First-principles data

compound	space group	case	theory	E_strain [meV per atom]	⟨σ∥⟩ (tension positive) [GPa]
Ga6InAlN8	P-42m	+1% biaxial strain in the (001) plane	GFN1-xTB (tight binding)	1.136	1.357